formula	case	theory	remark	unit cell parameter a [angstrom]	b-axis lattice constant [angstrom]	cell parameter along the c axis [angstrom]	V/Z [Å^3]	mean metal–anion–metal bridging angle between octahedra [°]	largest departure of a unit-cell angle from 90° [°]
perovskite (SrZrO<sub>3</sub>)_8 cell with Bi occupying 1 and Na occupying 1 of the Sr positions	zero-stress geometry in P1, lowest-energy atomic arrangement found, axes chosen so that a<sub>pc</sub> ≤ b<sub>pc</sub> ≤ c<sub>pc</sub>	GGA-PBEsol	not checked against measurements; functionals give different space groups	4.072	4.082	4.086	67.93	153.5	0.8